Computed values

r2SCAN meta-GGA gives Rb2Na(O2)4 (C2/m) a magnetic polarization J of 0.31 T and a DOS spin polarization at E_F of -100 %.